First-principles data

When a (11$\bar{2}$0)-oriented surface of L11 NiCu (6.2 Å film) is calculated with r2SCAN (remark: doubtful), the work function is 4.5 eV.

We ran r2SCAN+D3(BJ) on Mo1 S1 Te1 in Pm, no. 6 and found that its lattice constant a is 6.049 Å, its lattice constant b is 3.299 Å, its lattice constant c is 13.26 Å and its β of the conventional cell is 94.93 °.

We ran PBEsol on SnSiGe2 in P3m1 and found that its volume is 25 Å³ per atom.

We ran WC on Ni2 Pt1 Ru1 Si4 Zr2 in C222, no. 21 and found that its density of states within about 0.4 eV of the Fermi level is 0.531 states/eV per atom.

We ran revPBE on a (0 0 1)-oriented surface of eta-AuSn$_{4}$ in Ccce, no. 68 (10.0 Å film) and found that its surface energy is 0.4 J/m².

When Fe$_{Ga}$ (site 4 of 4) in Ga4 S1 Se3 in P3m1, no. 156 (under +2% of biaxial strain in the (0001) plane, 1 in 16) is calculated with PBE+D3(BJ), the largest spin moment on one atom is 2.734 μB.

We ran LDA on a (0 1 0)-oriented surface of brookite TiO$_{2}$ (4.6 Å film) (remark: doubtful: it includes the strain energy of another functional's geometry) and found that its surface energy is 1.0 J/m². When TiO2 (brookite, Pbca) is measured, the mean surface energy is 1 J/m² (calorimetry).

When a (1 0 0)-oriented surface of Bi3 Ca2 K5 in I4/mmm, no. 139 (5.7 Å film) is calculated with PBE, the surface energy is 0.2 J/m².